mTASK gives Al₄PAs₂Sb (R3m, No. 160) (at p = 3 GPa) a calculated lowest direct bandgap of 2.340 eV. rev-vdW-DF2 gives SnBiO₂I (I4mm, No. 107) (remark: doubtful) a hole effective mass (harmonic mean over directions) of 1.348 mₑ. RPA@r2SCAN gives ZrTi₂O (Cmmm, No. 65) a heat of formation of -1.51 eV per atom. TM predicts that Y₂Rh (Fm3̄m, No. 225) has a heat of formation of -0.41 eV per atom.